First-principles data

DFT (r2SCAN) gives a neutral K vacancy in K4MgTe3O12 in R-3m an energy to create a vacancy of the most electropositive constituent of 4.09 eV and a change in net spin moment caused by a single vacancy of 0.95 μB. DFT (r2SCAN) gives a neutral vacant Li site in Zn₂LiBO₄ in I-42m an energy to create a vacancy of the most electropositive constituent of 4.47 eV and a change in net spin moment caused by a single vacancy of 0.00 μB.